First-principles data

[harmonic transition-state theory on optB88-vdW//rev-vdW-DF2] the reaction HCHO* → CH2* + O* on Rh(111) precovered with 1.9 (Cp) per nm², 1.57 nm² cell (remark: the same calculation in rev-vdW-DF2 missed its lab check on clean surfaces' barriers; any barrier to entering the layer is left out): common logarithm of the reaction probability per surface collision from the gas phase at 300 °C, layer blocking not included = -3.6
[harmonic transition-state theory on optB88-vdW//rev-vdW-DF2] RuF5* dissociation to RuF4* + F* on Zn/Ru(0001) with 15.7 Zn atoms/nm², surface cell area 1.02 nm² (remark: the same calculation in rev-vdW-DF2 missed its lab check on clean surfaces' barriers; may be too fast, as any rise to the separated fragments isn't counted): base-10 logarithm of the reactive sticking coefficient at 300 °C = 0.0
[harmonic transition-state theory on r2SCAN+rVV10//rev-vdW-DF2] dissociation of adsorbed Ir(acac)(CO)2 into adsorbed Ir(acac)(CO) and CO on Ir(111) holding 11.2 Al adatoms per nm², 1.61 nm² cell, acac: acetylacetonate (remark: the same calculation in rev-vdW-DF2 missed its lab check on clean surfaces' barriers; the surface itself rearranges; the search may have missed a lower arrangement of the layer; a lower path, on which other bonds change too, may exist; DFT didn't follow the whole path; may be too fast, as any rise to the separated fragments isn't counted): base-10 logarithm of the reactive sticking coefficient at 300 °C = 0.0
[harmonic transition-state theory on rev-vdW-DF2] elementary step Mo(CO)6* → Mo(CO)5* + CO* on Mo(321) at an O precoverage of 10.8 nm⁻², surface cell area 1.67 nm² (remark: this method missed its lab check on clean surfaces' barriers; the layer rearranges into a higher form than its reference, and a lower one may exist; any barrier to entering the layer is left out; may be too fast, as any rise to the separated fragments isn't counted): common logarithm of the reaction probability per surface collision from the gas phase at 300 °C, layer blocking not included = -4.8
[harmonic transition-state theory on optB88-vdW//rev-vdW-DF2] reaction AlH3(N(CH3)3)* → AlH3* + N(CH3)3* on Al/Ni-terminated NiAl(110) precovered with 2.4 dmap per nm², 1.64 nm² cell, dmap: 1-dimethylamino-2-propoxide (remark: the same calculation in rev-vdW-DF2 missed its lab check on clean surfaces' barriers; the layer has a lower arrangement that the search missed; the barrier may be far too high, as the path may not begin at the reactant's lowest pose; any barrier to entering the layer is left out; may be too fast, as any rise to the separated fragments isn't counted): common logarithm of the reaction probability per surface collision from the gas phase at 300 °C, layer blocking not included = -0.1
[harmonic transition-state theory on r2SCAN+rVV10//rev-vdW-DF2] HCl dissociation (HCl* → Cl* + H*) on TaSi2(10-12), Si terminated, at a Cl precoverage of 9.2 per nm², surface cell area 1.53 nm² (remark: the same calculation in rev-vdW-DF2 missed its lab check on clean surfaces' barriers; the layer has a lower arrangement that the search missed; the surface itself rearranges; the layer rearranges into a higher form than its reference, and a lower one may exist; may include a further rebuilding of the surface; the layer is metastable): common logarithm of the reaction probability per surface collision from the gas phase at 300 °C, layer blocking not included = -11.4
[harmonic transition-state theory on optB88-vdW//rev-vdW-DF2] reaction Ru(chd)(CO)3* → Ru(CO)3* + chd* on Al-terminated RuAl(100) precovered with 1.2 chd per nm², 1.61 nm² cell, chd: 1,3-cyclohexadiene (remark: the same calculation in rev-vdW-DF2 missed its lab check on clean surfaces' barriers; a lower path may have been missed; any barrier to entering the layer is left out; DFT didn't follow the whole path; may be too fast, as any rise to the separated fragments isn't counted): common logarithm of the reaction probability per surface collision from the gas phase at 300 °C, layer blocking not included = 0.0
[harmonic transition-state theory on rev-vdW-DF2] the reaction CO* → C* + O* on Ni/Si-terminated NiSi(111) precovered with 8.6 CO per nm², 1.16 nm² cell (remark: this method missed its lab check on clean surfaces' barriers; the barrier may be far too high, as the path may not begin at the reactant's lowest pose; the surface itself rearranges; the layer rearranges into a higher form than its reference, and a lower one may exist): common logarithm of the reaction probability per surface collision from the gas phase at 300 °C, layer blocking not included = -12.2
[harmonic transition-state theory on RPBE//rev-vdW-DF2] reaction Ru(chd)(CO)3* → Ru(cyclo[CH2CHCHCHCHCH])(CO)3* + H* on Ru/Si-terminated CsCl-type RuSi(110), chd: 1,3-cyclohexadiene (remark: the barrier may be too low, as DFT didn't follow the whole path; the barrier may be far too high, as the path may not begin at the reactant's lowest pose): base-10 logarithm of the reactive sticking coefficient at 300 °C = -15.7
[harmonic transition-state theory on r2SCAN+rVV10//rev-vdW-DF2] surface reaction Al(CH3)3_ads → Al(CH3)2_ads + CH3_ads over Pt(111) (remark: the same calculation in rev-vdW-DF2 missed its lab check on barriers; a reactant or product has no intact minimum; further bonds break past the saddle): base-10 logarithm of the reactive sticking coefficient at 300 °C = 0.0
[harmonic transition-state theory on r2SCAN+rVV10//rev-vdW-DF2] dissociation of adsorbed WOF4 into adsorbed WOF3 and F on I-covered, Si-terminated tetragonal WSi2(112) (5.6 I nm⁻²), surface cell area 1.24 nm² (remark: the same calculation in rev-vdW-DF2 missed its lab check on clean surfaces' barriers; the layer has a lower arrangement that the search missed; the surface itself rearranges; the layer rearranges into a higher form than its reference, and a lower one may exist; may include a further rebuilding of the surface; may be too fast, as any rise to the separated fragments isn't counted): common logarithm of the reaction probability per surface collision from the gas phase at 300 °C, layer blocking not included = -9.0
[harmonic transition-state theory on RPBE//rev-vdW-DF2] the reaction SiCl4* → SiCl3* + Cl* on Si-terminated NbSi2(10-12) precovered with 13.7 Si per nm², 1.53 nm² cell (remark: the layer has a lower arrangement that the search missed; may be too fast, as any rise to the separated fragments isn't counted): base-10 logarithm of the reactive sticking coefficient at 300 °C = -11.2
[harmonic transition-state theory on RPBE//rev-vdW-DF2] reaction Ti(N(CH3)2)2Cl2* → Ti(CH3NCH2)(N(CH3)2)Cl2* + H* on Si-terminated C54-TiSi2(111) precovered with 13.9 H per nm², surface cell area 1.36 nm² (remark: the surface itself rearranges; may include a further rebuilding of the surface; may be too fast, as any rise to the separated fragments isn't counted): common logarithm of the reaction probability per surface collision from the gas phase at 300 °C, layer blocking not included = -22.1
[harmonic transition-state theory on rev-vdW-DF2] the reaction SiH3CH3* → SiH2CH3* + H* on Si-terminated IrSi(011) (axes b < a < c) precovered with 5.1 F per nm², 1.57 nm² cell (remark: this method missed its lab check on clean surfaces' barriers; any barrier to entering the layer is left out): common logarithm of the reaction probability per surface collision from the gas phase at 300 °C, layer blocking not included = 0.0
[harmonic transition-state theory on rev-vdW-DF2] reaction AlH3(N(CH3)3)* → AlH2(N(CH3)3)* + H* on Al-terminated Al3Ta(110) precovered with 7.2 CH3 per nm², surface cell area 1.4 nm² (remark: this method missed its lab check on clean surfaces' barriers; the layer has a lower arrangement that the search missed; any barrier to entering the layer is left out; only an estimate, as no saddle converged; may be too fast, as any rise to the separated fragments isn't counted): common logarithm of the reaction probability per surface collision from the gas phase at 300 °C, layer blocking not included = 0.0
[harmonic transition-state theory on RPBE//rev-vdW-DF2] Cl loss from SiCl3OH* to give SiCl2OH* and Cl* on the Si-terminated (110) facet of Mo3Si already carrying 11.8 O adatoms per nm², surface cell area 1.35 nm² (remark: the layer has a lower arrangement that the search missed; the surface itself rearranges): common logarithm of the reaction probability per surface collision from the gas phase at 300 °C, layer blocking not included = -19.0